Calculations on Ba12V4O19 [C2] with r2SCAN meta-GGA yield a ΔEf of -2.87 eV/atom. Calculations on TiGe8As7Te20 [P1] with r²SCAN+rVV10 yield a ΔEf of -0.06 eV/atom. With r²SCAN+rVV10, we obtain for YCuTe2 [I-42d] a ΔEf of -0.80 eV/atom. Calculations on CdBiSb [P1] with r²SCAN+rVV10 yield a ΔEf of 0.06 eV/atom.